First-principles data

| Formula | Space group | System | Functional | Remark | Ionization energy [eV] |
|---|---|---|---|---|---|
| tetragonal NaZnSb (sodium zinc antimonide) | No. 129 | (100)-oriented surface, 4.4 Å thick layer | DFT-PBEsol | - | 3.34 |
| tetragonal ScTaO4 (scandium tantalate) | No. 119 | (100)-oriented surface, 5.9 Å thick layer | DFT-PBEsol | - | 6.34 |
| GeSi2 | Imm2 | (010) surface, 11.8 Å film, hydrogen-capped | HSE06@PBE | - | 4.91 |
| trigonal Hg2 S1 Se1(11-20) | No. 156 | 8.7 Å thick layer | DFT-PBEsol | - | 5.66 |
| monoclinic Al1 As3 Ga1 In1(010) | No. 8 | 8.3 Å thick layer | PBE+D3 | - | 5.03 |
| zinc-blende indium nitride(110) | - | 10.6 Å thick layer | revPBE+D3(BJ) | - | 5.08 |
| trigonal Ge3 Si1(11-20) | No. 156 | hydrogen-terminated film, 7.9 Å thick | PW91 | - | 4.76 |
| monoclinic Hf1 Se4 Ti1(010) | No. 11 | 7.7 Å thick layer | DFT (LDA) | - | 6.18 |
| rosiaite-type strontium metaantimonate(11-20) | - | 8.0 Å thick layer | DFT-PBE | - | 7.06 |
| θ-Al2O3 | C2/m | (100) surface, 17.4 Å film | BLYP | - | 6.66 |
| In2SeS | R3m | sheet, 1 layer | PBE+D3(BJ) | doubtful | 6.29 |
| beta-beryllium oxide(110) | - | 8.2 Å thick layer | HSEsol | doubtful: the cell's symmetry or starting geometry may have kept it from a lower structure | 6.25 |